Calculated properties

beta-HfMo2O8 (C2/c), C on O's site, site 8f at 0.15 0.16 0.94
functional: r2SCAN with HSE06 band edges
remark: further charges may be stable
transition level above valence band (+4/+3): 2.26 eV
transition level below conduction band (+4/+3): 2.11 eV
transition level above valence band (+3/+2): 2.57 eV
transition level below conduction band (+3/+2): 1.81 eV
transition level above valence band (+2/+1): 2.91 eV
transition level below conduction band (+2/+1): 1.47 eV

Sc0.733Y0.267Si (Cmcm), random alloy
functional: r2SCAN
volume: 19.1 Å³/atom